First-principles data

Crystal; System; Theory; Shortest bond from adsorbate N to surface Ir [Å]; N-H bond length within the adsorbate [Å]
NH-precovered Ir(111) (7.8 NH per nm²) with adsorbed NH2; A = 1.03 nm²; rev-vdW-DF2; 2.06; 1.03